Simulation summary

With r2SCAN+rVV10, we obtain for triisobutylaluminium adsorbed on a full inhibitor layer of (dimethylamino)trimethylsilane (bound by SiMe3(NMe2) + H* → SiC3H9* + C2H7N; 2.8 per nm²), less one molecule per cell, on amorphous SiO2 surface with an OH density of 4.1 nm⁻² (supercell area of 1.45 nm²) (remark: one patch of a glass that a learned potential made; the slab has a lower form) a minimum interatomic distance between Al of the adsorbed molecule and O of the substrate surface of 2.06 Å, a vertical position of the precursor's Al atom relative to the topmost non-hydrogen atom of the unperturbed layer, positive above of -0.1 Å and a net molecular charge in the adsorbed state (Bader partitioning) of 0.03 e.